Formula, Symmetry, Method, Cell volume per atom [Å³/atom]
GaBSb2, P3m1, PET-MAD-S 1.6 (machine-learned potential), 23.2
IrV2RuO6, R3, DFT (r2SCAN), 10.3